Formula; Space group; Theory; MLIP-relaxed volume (no DFT relaxation) [Å³ per atom]; MLFF formation energy E_form of the MLFF-optimised structure without DFT re-optimisation [eV per atom]; MLIP energy above competing phases (MLIP-relaxed structure, no DFT relaxation) [meV atom⁻¹]
CaMnTiO4; Pmc21; a learned potential, on a structure that the potential relaxed and DFT didn't; 11.00; -2.984; 62